Computed values

Formula, Case, Method, Remark, Result
polar orthorhombic (Pca21) HfO2 with Y on 12.5% of the cation sites and compensating vacancies on 3.12% of the O sites, "σ = 0, Hf28Y4O62 SQS (one configuration), lowest path found for P reversal of 32 f.u., no constraint on the path", DFT (LDA), not checked against measurements; its saddle is one of uniform reversal, energy barrier for polarization reversal 30.9 meV per formula unit
polar orthorhombic (Pca21) ZrO2 with Ba on 3.12% of the cation sites and compensating vacancies on 1.56% of the O sites, "ε = 0% (biaxial), (111) film, Zr31BaO63 SQS supercell, uniform P reversal, spacer and polar layers trading places", r2SCAN+rVV10, not checked against measurements, "energy barrier for polarization reversal 54.4 meV per formula unit; energy of the switched state relative to the initial state, with the dopant sites unchanged 30.3 meV per formula unit; switched charge density along c divided by two (Ps) 48.8 μC/cm²; Ps along the film normal 28.4 μC/cm²"
"Al0.67Sc0.33N (wurtzite), B content 8.33% of cation sites", "(0001) thin film, 0% epitaxial strain, one Al28Sc16B4N48 SQS supercell, lowest unconstrained path found for ferroelectric switching of 48 f.u.", r2SCAN+rVV10, not checked against measurements, energy barrier for polarization reversal 52.2 meV per formula unit
polar Pca2₁ phase of ZrO2 with 18.8 cat.% Sn, "σ = 0, Zr26Sn6O64 SQS (one configuration), homogeneous P reversal through P4_2/nmc", r2SCAN+rVV10, not checked against measurements, "energy barrier for polarization reversal 35.6 meV per formula unit; energy of the switched state relative to the initial state, with the dopant sites unchanged 1.5 meV per formula unit; switched charge density along c divided by two (Ps) 44.7 μC/cm²"
polar orthorhombic (Pca21) ZrO2 with Sr on 3.12% of the cation sites and compensating vacancies on 1.56% of the O sites, "(111) film with εxx = εyy = +2% in the film plane, one Zr31SrO63 SQS supercell, homogeneous reversal via space group Pbcm, O atoms traversing the cation planes", DFT-r2SCAN, not checked against measurements, "energy barrier for polarization reversal 149.0 meV per formula unit; energy of the switched state relative to the initial state, with the dopant sites unchanged -1.0 meV per formula unit; switched charge density along c divided by two (Ps) 70.7 μC/cm²"
"polar orthorhombic (Pca21) ZrO2 with La on 6.25% of the cation sites, compensating vacancies on 1.56% of the O sites and uncompensated vacancies on 1.56% of the O sites", "stress-free, one quasi-random Zr30La2O62 cell, uniform polarization reversal with the polar and spacer layers swapping roles", r2SCAN+rVV10, not checked against measurements, "energy barrier for polarization reversal 44.7 meV per formula unit; energy of the switched state relative to the initial state, with the dopant sites unchanged 32.0 meV per formula unit; switched charge density along c divided by two (Ps) 45.8 μC/cm²"
"wurtzite AlN alloyed with Zn and Si at 16.7% and 16.7% of the cation sites, respectively", "0 GPa, one Al32Zn8Si8N48 quasirandom supercell, spatially uniform +P to −P switching through P6_3/mmc", HSE06 on r2SCAN+rVV10 geometries, not checked against measurements, energy barrier for polarization reversal 328.1 meV per formula unit
polar Pca2₁ phase of HfO2 with 6.25 cat.% Si, "(111) thin film, +2% epitaxial strain, one Hf30Si2O64 SQS supercell, lowest unconstrained path found for ferroelectric switching of 32 f.u.", HSE06 on r2SCAN+rVV10 geometries, not checked against measurements; the polar phase is strongly distorted; the path passes a structure below both polar states, energy barrier for polarization reversal 4.1 meV per formula unit
"In- and Ta-codoped o-HfO2 (Pca2₁), In at 6.25% and Ta at 6.25% of the cation sublattice", "stress-free cell, one SQS of composition Hf28In2Ta2O64, uniform +P to -P reversal, polar ↔ spacer layers", DFT-r2SCAN, not checked against measurements, "energy barrier for polarization reversal 51.8 meV per formula unit; energy of the switched state relative to the initial state, with the dopant sites unchanged 1.1 meV per formula unit; switched charge density along c divided by two (Ps) 51.7 μC/cm²"
polar orthorhombic (Pca21) Hf0.75Zr0.25O2 with uncompensated vacancies on 3.12% of the O sites, "stress-free, one quasi-random Hf24Zr8O62 cell, uniform polarization reversal through the tetragonal structure", DFT (LDA), not checked against measurements, "energy barrier for polarization reversal 65.2 meV per formula unit; energy of the switched state relative to the initial state, with the dopant sites unchanged 0.4 meV per formula unit; switched charge density along c divided by two (Ps) 58.4 μC/cm²"
polar orthorhombic (Pca21) Hf0.5Zr0.5O2 with Ca on 3.12% of the cation sites and compensating vacancies on 1.56% of the O sites, "(111) thin film, -1% epitaxial strain, one Zr16Hf15CaO63 SQS supercell, lowest unconstrained path found for ferroelectric switching of 32 f.u.", HSE06 on r2SCAN+rVV10 geometries, not checked against measurements, energy barrier for polarization reversal 41.0 meV per formula unit
"ZnO (wurtzite), Be content 50% of cation sites", "0 GPa, one Zn24Be24O48 quasirandom supercell, spatially uniform +P to −P switching through P6_3/mmc", DFT-r2SCAN, not checked against measurements, "energy barrier for polarization reversal 215.0 meV per formula unit; energy of the switched state relative to the initial state, with the dopant sites unchanged -3.0 meV per formula unit; switched charge density along c divided by two (Ps) 100.6 μC/cm²"
"wurtzite GaN alloyed with Ca and Ge at 16.7% and 16.7% of the cation sites, respectively", "0 GPa, one Ga32Ca8Ge8N48 quasirandom supercell, spatially uniform +P to −P switching through P6_3/mmc", r2SCAN+rVV10, not checked against measurements, "energy barrier for polarization reversal 392.3 meV per formula unit; energy of the switched state relative to the initial state, with the dopant sites unchanged -1.9 meV per formula unit; switched charge density along c divided by two (Ps) 125.4 μC/cm²"
"GaN (wurtzite), Y content 4.17% of cation sites", "σ = 0, Ga46Y2N48 SQS (one configuration), lowest path found for P reversal of 48 f.u., no constraint on the path", HSE06 on r2SCAN+rVV10 geometries, not checked against measurements, energy barrier for polarization reversal 102.0 meV per formula unit
"wurtzite Al0.75Sc0.25N alloyed with Zn and Si at 2.08% and 2.08% of the cation sites, respectively", "0 GPa, one Al34Sc12SiZnN48 quasirandom supercell, spatially uniform +P to −P switching through P6_3/mmc", r2SCAN+rVV10, not checked against measurements, "energy barrier for polarization reversal 127.4 meV per formula unit; energy of the switched state relative to the initial state, with the dopant sites unchanged 7.5 meV per formula unit; switched charge density along c divided by two (Ps) 118.2 μC/cm²"
"wurtzite AlN alloyed with Be and Si at 12.5% and 12.5% of the cation sites, respectively", "0 GPa, one Al36Be6Si6N48 quasirandom supercell, spatially uniform +P to −P switching through P6_3/mmc", HSE06 on r2SCAN+rVV10 geometries, not checked against measurements, energy barrier for polarization reversal 266.1 meV per formula unit
"Pca2₁ ZrO2 with 6.25% Y on cation sites and compensating vacancies on 1.56% of O sites, dopants filling adjacent cation planes perpendicular to the b axis in turn", "zero stress, Zr30Y2O63 supercell, homogeneous switching via Pbcm with O atoms crossing the cation planes", DFT (LDA), not checked against measurements, "energy barrier for polarization reversal 133.7 meV per formula unit; energy of the switched state relative to the initial state, with the dopant sites unchanged -0.1 meV per formula unit; switched charge density along c divided by two (Ps) 66.4 μC/cm²"
polar Pca2₁ phase of HfO2 with 6.25 cat.% Ce, "(001) thin film, 0% epitaxial strain, one Hf30Ce2O64 SQS supercell, lowest unconstrained path found for ferroelectric switching of 32 f.u.", DFT (LDA), not checked against measurements, energy barrier for polarization reversal 37.6 meV per formula unit
wurtzite-type Al0.67Sc0.33N substituted with magnesium on 6.25% of the cation sites and compensating nitrogen vacancies on 2.08% of the nitrogen sites, "σ = 0, Al29Sc16Mg3N47 SQS (one configuration), lowest path found for P reversal of 48 f.u., no constraint on the path", HSE06 on r2SCAN+rVV10 geometries, not checked against measurements, energy barrier for polarization reversal 59.3 meV per formula unit
polar orthorhombic (Pca21) HfO2 with Sr on 3.12% of the cation sites and compensating vacancies on 1.56% of the O sites, "(111) film, -2% biaxial strain, Hf31SrO63 SQS cell, homogeneous polarization switching via the tetragonal phase", DFT-r2SCAN, not checked against measurements; the tetragonal structure is distorted, "energy barrier for polarization reversal 56.9 meV per formula unit; energy of the switched state relative to the initial state, with the dopant sites unchanged 39.8 meV per formula unit; switched charge density along c divided by two (Ps) 51.2 μC/cm²"
wurtzite Al0.67Sc0.33N with Ca on 2.08% of the cation sites and O on 2.08% of the anion sites, "stress-free, one quasi-random Al31Sc16CaN47O cell, uniform polarization reversal through the layered hexagonal structure", DFT-PBEsol, not checked against measurements, "energy barrier for polarization reversal 57.3 meV per formula unit; energy of the switched state relative to the initial state, with the dopant sites unchanged 6.3 meV per formula unit; switched charge density along c divided by two (Ps) 104.8 μC/cm²"
"AlN (wurtzite), Sc content 16.7% of cation sites", "(0001) thin film, -1% epitaxial strain, one Al40Sc8N48 SQS supercell, lowest unconstrained path found for ferroelectric switching of 48 f.u.", DFT (LDA), not checked against measurements, energy barrier for polarization reversal 85.4 meV per formula unit
wurtzite GaN with Ca on 16.7% of the cation sites and Si on 16.7% of the cation sites, "stress-free, one quasi-random Ga32Ca8Si8N48 cell, lowest unconstrained path found for polarization reversal in 48 formula units", r2SCAN+rVV10, not checked against measurements, energy barrier for polarization reversal 87.4 meV per formula unit
"w-GaN:(Be,O) with Be substituting 4.17% of cations and O substituting 4.17% of anions", "0 GPa, one Ga46Be2N46O2 quasirandom supercell, spatially uniform +P to −P switching through P6_3/mmc", DFT (LDA), not checked against measurements, "energy barrier for polarization reversal 461.5 meV per formula unit; energy of the switched state relative to the initial state, with the dopant sites unchanged 1.0 meV per formula unit; switched charge density along c divided by two (Ps) 135.7 μC/cm²"